{"compound": "monoclinic GaAl2Sc3N6", "space_group": "C2/m, monoclinic", "method": "GGA-PBEsol", "mean distance from Al to its 6 nearest neighbours [Å]": 2.141, "mean distance from Ga to its 6 nearest neighbours [Å]": 2.199}
{"compound": "orthorhombic InAlSc4N6", "space_group": "Cmmm, orthorhombic", "method": "LDA", "mean distance from Al to its 6 nearest neighbours [Å]": 2.167}
{"compound": "orthorhombic Al3ScYN5", "space_group": "Imm2, orthorhombic", "method": "GGA-PBE", "mean distance from Al to its 6 nearest neighbours [Å]": 2.164}
{"compound": "orthorhombic GaAlSc4N6", "space_group": "Cmmm, orthorhombic", "method": "GGA-PBEsol", "mean distance from Al to its 6 nearest neighbours [Å]": 2.157}